Simulation summary

Within r²SCAN+rVV10, fluorinated bixbyite In2O3(111), with 3.4 bridging F per nm², after replacing 0.6 O per nm² by 2 F each (1.78 nm² cell) (remark: from a provisional projection) is found to have a mean back-bond ICOHP before the modification step for surface indium that takes up 1 added F (only bonds to fluorine and oxygen that remain intact) of -3.52 eV and an average ICOHP of intact back bonds to F and O after modification, for surface In bonded to 1 added F of -3.52 eV.
the fluorinated wurtzite ZnO(0001) surface with 5.6 bridging F atoms per nm², following uptake of 5.5 HF molecules per nm² (1.08 nm² supercell) was studied in r²SCAN+rVV10 (remark: a rebuilt layer, which a real surface needn't reach; from a provisional projection; the polar slab has an unscreened field), where its mean back-bond ICOHP before the modification step for surface zinc that takes up 1 added F (only bonds to fluorine and oxygen that remain intact) equals -1.59 eV and its average ICOHP of intact back bonds to F and O after modification, for surface Zn bonded to 1 added F equals -1.39 eV.
HF-dosed fluorinated α-Al2O3(0001), 15.3 bridging F/nm² before dosing and 2.9 HF/nm² adsorbed (1.37 nm² supercell) was studied in r²SCAN+rVV10 (remark: a rebuilt layer, which a real surface needn't reach; from a provisional projection), where its mean back-bond ICOHP before the modification step for surface aluminum that takes up 1 added F (only bonds to fluorine and oxygen that remain intact) equals -4.71 eV and its average ICOHP of intact back bonds to F and O after modification, for surface Al bonded to 1 added F equals -5.04 eV.
the rearranged, fluorinated (-111) surface of monoclinic ZrO2 with fluorine on it, after exchange of 2.3 oxygen atoms per square nanometer for 2 F each (1.33 nm² supercell) was studied in r²SCAN+rVV10 (remark: a rebuilt layer, which a real surface needn't reach; from a provisional projection), where its mean back-bond ICOHP before the modification step for surface zirconium that takes up 1 added F (only bonds to fluorine and oxygen that remain intact) equals -3.73 eV and its average ICOHP of intact back bonds to F and O after modification, for surface Zr bonded to 1 added F equals -3.76 eV.